DFT results

DFT (r2SCAN) gives a Zn atom (bonded to 4 O; 3.64 Å from the defect) at an O vacancy (charge +2; the missing O was bonded to 1 Ga and 3 Zn; nearest metals Zn at 1.7 Å, Ga at 2.3 Å, Ga at 2.6 Å, Zn at 2.8 Å and Zn at 2.8 Å) in amorphous indium gallium zinc oxide with an atomic ratio of In:Ga:Zn = 1:3:6 (remark: such values missed their lab check; a learned potential made the glass; includes a lasting rearrangement of the glass; the sign means little, as η is near 1) a ⁶⁷Zn NMR quadrupolar coupling parameter C_Q of 30.2 MHz and an electric-field-gradient (EFG) asymmetry η of 0.90. rev-vdW-DF2 predicts that Ru(Me-amd)2(CO)2 adsorbed on Ru(0001) precovered with 3.8 NH per nm² (1.59 nm² cell, Me-amd: N,N'-dimethylacetamidinate) has a r_max(Ru–C), adsorbate-internal bonds of 2.13 Å and a r_max(C–O), adsorbate-internal bonds of 1.21 Å. PBEsol ΔSCF on HSE06 geometries predicts that an Al atom (bonded to 5 O at 1.75 to 1.96 Å; bonded to the added O; 2.8 Å into the amorphous Al2SiO5 from the interface at the Ga face (0001) of GaN) at a Ga dangling bond (backed by three N) with added OH (charge 0; 0.2 Å into the amorphous Al2SiO5 from the interface at the Ga face (0001) of GaN) in a stack of Al2SiO5 on GaN(0001) (remark: atoms' shifts narrowly missed their lab check; one small model of the interface; the frozen core made Al's shifts 12% off in test molecules) has an Al 2p core-level shift with respect to the mean binding energy in the interior of a-Al2SiO5 without the defect of -0.79 eV, an Al 2p ΔBE (initial-state part, ref. mean BE inside a-Al2SiO5 without the defect) of -0.74 eV and a final-state relaxation component of the aluminum 2p photoemission shift from the average line inside the amorphous Al2SiO5 before the defect is introduced of -0.05 eV. harmonic transition-state theory on optB88-vdW//rev-vdW-DF2 gives the loss of one I atom from adsorbed SiHI to the Co/Si-terminated CoSi2(110) surface, leaving SiH* and I* (remark: the same calculation in rev-vdW-DF2 missed its lab check on barriers) a log10 of the forward rate coefficient in s⁻¹ at 200 °C of 10.9, a log10 of the forward rate coefficient in s⁻¹ at 300 °C of 11.2, a log10 of the forward rate coefficient in s⁻¹ at 400 °C of 11.4 and a log10 of the reverse rate constant in s⁻¹ at 300 °C, per site at unit coverages of 6.5.